DFT results

Ba2Co(AsO4)2 (space group P-1, No. 2); r2SCAN+U; largest spin moment within a sphere: 2.59 μB
Pb5MnSb2O11 (space group Cmcm, No. 63); r2SCAN+U; largest spin moment within a sphere: 4.31 μB